First-principles data

Crystal	Space group	Case	Method	Remark	Result
neutral Fe atom interacting with a neutral Pd atom in vacuum	-	lowest electronic state found, head-on collision, by centre-of-mass energy	scalar-relativistic LDA	not checked against measurements	distance of closest approach (at 1 eV) 1.654 Å; distance of closest approach (at 3 eV) 1.591 Å; distance of closest approach (at 10 eV) 1.452 Å; distance of closest approach (at 30 eV) 1.262 Å; distance of closest approach (at 100 eV) 1.023 Å; distance of closest approach (at 300 eV) 0.808 Å
rutile SnO2	P42/mnm	Ga on Sn's site next to interstitial H, in its lowest form at each charge	HSEsol	not checked against measurements	relaxation volume (charge +1, Fermi level at the valence band top) -1.4 Å³; relaxation volume (charge +1, Fermi level at the conduction band bottom) 7.2 Å³
AlCl overlayer on Rh(211)	-	1.07 nm² cell	rev-vdW-DF2	not checked against measurements	mean adsorption energy per adsorbate (negative if bound) (0.9 per nm²) -4.04 eV; mean adsorption energy per adsorbate (negative if bound) (2.8 per nm²) -4.03 eV; mean adsorption energy per adsorbate (negative if bound) (4.7 per nm²) -3.94 eV; mean adsorption energy per adsorbate (negative if bound) (7.5 per nm²) -3.83 eV; mean adsorption energy per adsorbate (negative if bound) (9.4 per nm²) -3.73 eV; mean adsorption energy per adsorbate (negative if bound) (11.2 per nm²) -3.45 eV
near-interfacial H_i defect in an a-ZrO2/a-Al2O3 stack	-	0.6 Å into the amorphous Al2O3 from interface 1, bonded to 1 O at charge +1, bonded to 1 Al + 1 Zr at charge -1	HSE06	one site in one model; the H stays a proton, with its electrons on the stack's own atoms	net spin moment (charge state 0) 1 μB; length of the H atom's shortest bond, to O (charge state 0) 0.962 Å; intrinsic atomic orbital (IAO) charge of the H atom (charge state 0) 0.40 e; largest Hirshfeld spin of one atom, on Zr (charge state 0) 0.44 μB